Simulation summary

* Rh3Pt4Pd (C2/m, monoclinic), rhodium-site ruthenium (next to 8 Pt and 4 Rh), 1 in 12: r2SCAN meta-GGA DOS near EF (about ±0.4 eV) 1.506 states/eV per atom
* stannite-type Cu2CdGeTe4, cadmium-site magnesium, 1 in 4: r2SCAN meta-GGA substitution energy -0.87 eV
* Fe5Zn (Cmmm, orthorhombic), (010) slab, 17.8 Å film: DFT (PBEsol) DOS near EF (about ±0.2 eV) 0.952 states/eV per atom, spin polarisation near the Fermi level -16.22 %, highest spin magnetic moment among all atomic sites 2.586 μ_B
* Zr4In2N (I41/amd, tetragonal), zirconium-site hafnium (14-fold site), 1 in 16: DFT (PBEsol) DOS near EF (about ±0.4 eV) 0.620 states/eV per atom
* CsLaTe2 (R-3m), (11-20) surface, 9.4 Å film: SevenNet-0 (machine-learned potential) surface energy σ 0.37 J/m^2
* Sc4Ni5Zn (P4/mmm), (110) surface, 4.4 Å film: r2SCAN meta-GGA surface energy σ 1.32 J/m^2
* In3PAs2 (P21, monoclinic), neutral arsenic vacancy (site 2 of 2), 24-atom cell: r2SCAN+D3(BJ)-ATM (remark: doubtful: the moment doesn't fit the electron count, so bands are partly filled on this k-mesh) M_tot per cell 0.667 μ_B, highest spin magnetic moment among all atomic sites 0.106 μ_B
* La5As2P2Sb (C2/m): r2SCAN meta-GGA calculated electronic band gap 0.00 eV